Cr2Rh8Pt [C2/m]
functional: r2SCAN with spin–orbit coupling
magnetic anisotropy constant: 0.58 MJ/m³
magnetic anisotropy energy: 0.27 meV per magnetic atom

Hf4FeRu3 [Pmmm, orthorhombic]
functional: r2SCAN with spin–orbit coupling
magnetic anisotropy constant: 0.11 MJ/m³
magnetic anisotropy energy: 0.093 meV per magnetic atom